{"compound": "thallium strontium bismuth oxide TlSr2BiO5", "space_group": "Immm, #71", "method": "GW (G0W0@r2SCAN)", "computed smallest direct gap [eV]": 3.503}
{"compound": "sodium chloride", "system": "+1.5% equibiaxial strain in (110)", "measured": "unstrained NaCl (Fm-3m): band gap 8.97 eV", "method": "DFT-LDA", "computed smallest direct gap [eV]": 4.850}
{"compound": "AgAl2CuS3Te", "space_group": "Cm, #8", "method": "HSE", "computed smallest direct gap [eV]": 2.017}
{"compound": "calcium niobium oxide Ca4Nb2O9", "space_group": "P6_3/m, #176", "method": "HSE", "computed smallest direct gap [eV]": 5.834}